Within r²SCAN, Hf4CoP in P4/mcc (on the lattice of Nb4CoP) is found to have a mean distance to the nearest neighbour of 2.555 Å and a mean distance from the Hf site to its 15 nearest neighbours of 2.988 Å. C4H4AlI3N2 in P-1 (fixed C4H4GaI3N2 cell) was studied in r2SCAN+D3(BJ), where its mean distance to the nearest neighbour equals 1.489 Å and its mean distance from the Al site to its first shell of neighbours equals 1.972 Å.